Simulation summary

Compound & Space group & Case & Method & Result \\
\hline
Ti2WNi & Fm-3m & - & DFT (r2SCAN) & minimum optical phonon frequency ω_min at the Γ point (imaginary modes negative) 194.3 1/cm \\
B2PAs & P-4m2 & at 4 GPa & DFT (r2SCAN) & minimum optical phonon frequency ω_min at the Γ point (imaginary modes negative) 260.6 1/cm; ε_∞ (isotropic average) 9.039; n_∞ (orientational average) 3.006 \\